Computed values

At the r²SCAN+D4 level, Bi4GeTe7 (P-3m1) shows a magnetic moment per atom of 0.00 μ_B/atom. According to r²SCAN+U, the (112) surface of CrVO4-type VPO4 (Cmcm) has an IP of 6.36 eV. According to r²SCAN+rVV10, N in an interstitial position (N_i) in ordered In0.75Ga0.25Bi (P-43m) (remark: for that concentration alone, with the framework broken) has a single-atom nitrogen binding energy in the host of -1.35 eV. According to r2SCAN, CaAl12 (I4/mmm) has an enthalpy of formation of -0.04 eV/atom.